Computed values

Zr8Ir5RhFe2 (Cm) by GGA-PBEsol => ⟨d⟩ from the Fe site to its 11 NNs 2.828 Å